Compound, Symmetry, Case, Theory, Remark, (-1/-2) defect level above the top of the valence band [eV], (-1/-2) defect level below the bottom of the conduction band [eV]
hexagonal Dy3CuGeSe7, P63, Cu on the Dy site, r²SCAN with HSE06 band edges, further charges may be stable; 4f levels left out, 1.11, 0.92
aluminium nitride (AlN), -, point defect Co_Al, r²SCAN with HSE06 band edges, -, 5.40, 0.20